Calculated properties

TiPtGa(10-10) (P6<sub>3</sub>/mmc), terminated by PtGa over 2 Ti by DFT (r2SCAN) => tensile surface stress averaged over directions 4.6 N/m
Sc2Te3 (P21/m), (001) surface, ending in Te over Sc by r2SCAN+rVV10 => tensile surface stress averaged over directions 0.2 N/m
IrSiSe (P21/c), (001) surface, ending in Se over Si by DFT (r2SCAN) => tensile surface stress averaged over directions -0.1 N/m
Ba<sub>2</sub>GeTe<sub>2</sub>Se<sub>2</sub>(10-4) (P2<sub>1</sub>/m), terminated by Ba<sub>0.5</sub>Te<sub>0.5</sub> (out of Ba<sub>2</sub>GeTe<sub>2</sub>Se<sub>2</sub>) over a half layer of Ba<sub>2</sub>GeTe<sub>2</sub>Se<sub>2</sub>, Ba<sub>1.5</sub>GeTe<sub>1.5</sub>Se<sub>2</sub> (out of Ba<sub>2</sub>GeTe<sub>2</sub>Se<sub>2</sub>) and Ba<sub>2</sub>GeTe<sub>2</sub>Se<sub>2</sub> by r2SCAN+rVV10 => tensile surface stress averaged over directions 0.2 N/m
TiRuGe(110) (Ima2), terminated by a half layer of Ru over Ti by DFT (r2SCAN) => tensile surface stress averaged over directions -1.0 N/m
Pd<sub>5</sub>As(11-1) (C2/m), terminated by a half layer of Pd over Pd by DFT (r2SCAN) => tensile surface stress averaged over directions 1.6 N/m
La<sub>4</sub>GeSe<sub>3</sub>(101) (I4/mmm), terminated by a half layer of LaSe over LaSe and LaGe by r2SCAN+rVV10 => tensile surface stress averaged over directions 0.7 N/m
Ho<sub>2</sub>FeC<sub>4</sub>(010) (Ibam), terminated by Ho over C by DFT (r2SCAN) => tensile surface stress averaged over directions 2.2 N/m
CaNiGe(101) (P4/nmm), terminated by Ge over Ni by DFT (r2SCAN) => tensile surface stress averaged over directions 0.2 N/m
hafnium trisulfide(130) (Cmcm), terminated by S over S and HfS by r2SCAN+rVV10 => tensile surface stress averaged over directions 0.4 N/m
SrBe<sub>13</sub>(111) (Fm-3c), terminated by a half layer of Be over 3 Be by DFT (r2SCAN) => tensile surface stress averaged over directions 0.4 N/m
Y<sub>3</sub>GaC(210) (Pm-3m), terminated by a half layer of YGa over Y<sub>2</sub>C by DFT (r2SCAN) => tensile surface stress averaged over directions 1.0 N/m
HgCd<sub>5</sub>O<sub>6</sub>(10-1) (C2/m), terminated by HgCd<sub>5</sub>O<sub>6</sub> over HgCd<sub>5</sub>O<sub>6</sub> by DFT (r2SCAN) => tensile surface stress averaged over directions 2.6 N/m
Gd<sub>3</sub>(BO<sub>3</sub>)S<sub>3</sub>(011) (P-1), terminated by S over O by DFT (r2SCAN) => tensile surface stress averaged over directions 1.3 N/m
PrSn<sub>2</sub>(001) (Cmmm), terminated by a half layer of Pr<sub>2</sub>Sn over 3 Sn by DFT (r2SCAN) => tensile surface stress averaged over directions 0.7 N/m
Pt<sub>5</sub>AlP(001) (P4/mmm), terminated by a half layer of P over 2 Pt by DFT (r2SCAN) => tensile surface stress averaged over directions 2.0 N/m
RuIn3 (P42/mnm), (111) surface, ending in half a plane of In over In by DFT (r2SCAN) => tensile surface stress averaged over directions 1.6 N/m
VW<sub>3</sub>(111) (Fm-3m), terminated by a half layer of V over W by DFT (r2SCAN) => tensile surface stress averaged over directions 1.5 N/m
potassium tetrabromogallate(11-20) (R3c), terminated by 2 Br over Br by r2SCAN+rVV10 => tensile surface stress averaged over directions 0.1 N/m
Ba<sub>2</sub>Nd<sub>2</sub>Cu<sub>2</sub>Ti<sub>2</sub>O<sub>11</sub>(112) (P4/mmm), terminated by Cu over O (out of TiO<sub>2</sub>), a half layer of Ba<sub>2</sub>O<sub>2</sub>, 2 O, TiO (out of TiO<sub>2</sub>) and Nd<sub>2</sub>O by DFT (r2SCAN) (remark: 4f levels left out) => tensile surface stress averaged over directions 0.4 N/m
Sc<sub>2</sub>Ni<sub>2</sub>Sn(201) (P4/mbm), terminated by Ni over Sc by DFT (r2SCAN) => tensile surface stress averaged over directions 1.2 N/m
SrAg<sub>4</sub>Sb<sub>2</sub>(10-14) (R-3m), terminated by Ag over Ag and SrSb<sub>2</sub> by DFT (r2SCAN) => tensile surface stress averaged over directions 0.5 N/m
hP16-tungsten triboride(0001), terminated by a half layer of W over 3 B by DFT (r2SCAN) => tensile surface stress averaged over directions 0.7 N/m
Al12Si (Im-3), (110) surface, ending in half a plane of Si over Al by DFT (r2SCAN) => tensile surface stress averaged over directions 1.0 N/m